When orthorhombic Sr3VN3 (Cmcm) is calculated with r²SCAN shifted to the HSE06 gap, the refractive index for 589 nm light polarised parallel to the a-axis is 2.63, the real part of the refractive index for E ∥ b at 589 nm is 2.51 and the refractive index n in the crystallographic c direction at λ = 589 nm is 4.09.
When monoclinic Cs2(AsF6)F2 (C2/m) is calculated with r²SCAN shifted to the HSE06 gap, the real part of the refractive index for E ∥ b at 589 nm is 1.36, the n(589 nm) at 20° from the a axis is 1.37 and the refractive index n for 589 nm light polarised at 43° to the c axis is 1.49.
We ran r²SCAN+rVV10 shifted to the HSE06 gap on C20H14N4 (P-1) and found that its n(589 nm) at 40° from the a axis is 1.69, its n(589 nm) at 38° from the b axis is 2.22 and its refractive index n for 589 nm light polarised at 20° to the c axis is 2.32.
We ran r²SCAN shifted to the HSE06 gap on YAgZnF6 (P-31c) and found that its ordinary refractive index at 589 nm is 1.53 and its refractive index n in the crystallographic c direction at λ = 589 nm is 1.50.
We ran r²SCAN+U shifted to the HSE06 gap on triclinic Fe7(HPO4)4(PO4)2 (P-1) and found that its n(589 nm) at 52° from the a axis is 1.71, its n(589 nm) at 42° from the a axis is 1.71 and its refractive index n for 589 nm light polarised at 25° to the c axis is 1.76.
We ran r²SCAN+rVV10 shifted to the HSE06 gap on monoclinic GeSi2As3 (C2/m) and found that its refractive index n for 589 nm light polarised at 43° to the c axis is 3.83, its real part of the refractive index for E ∥ b at 589 nm is 3.84 and its n(589 nm) at 27° from the a axis is 3.86.
When orthorhombic FrNa5As2 (Immm) is calculated with r²SCAN shifted to the HSE06 gap + SOC, the refractive index for 589 nm light polarised parallel to the a-axis is 3.13, the real part of the refractive index for E ∥ b at 589 nm is 2.61 and the refractive index n in the crystallographic c direction at λ = 589 nm is 3.14.
We ran r²SCAN shifted to the HSE06 gap on triclinic Gd5As2O10F (P1) and found that its refractive index n for 589 nm light polarised at 18° to the c axis is 1.94, its n(589 nm) at 56° from the b axis is 2.01 and its n(589 nm) at 15° from the a axis is 2.01.